Computed values

formula & symmetry & system & functional & result \\
\hline
tetragonal VPt$_{4}$ & I4/m & - & DFT-HSE06 & calculated bandgap 0.00 eV \\
SiGe7 & P-4m2 & - & DFT-r2SCAN & volume per atom 22.4 Å³ per atom \\
monoclinic Zr$_{2}$S$_{3}$Se & C2/m & - & HSE06+D3(BJ) & calculated E$_{g}$^dir 1.283 eV; directionally averaged hole effective mass (harmonic mean) 0.458 m_e \\
tetragonal Nb$_{2}$Ni & I4/mcm & under biaxial strain of +2.4% in the (100) plane & vdW-DF3-opt2 & density of states within about 0.2 eV of the Fermi energy 1.214 states/eV per atom \\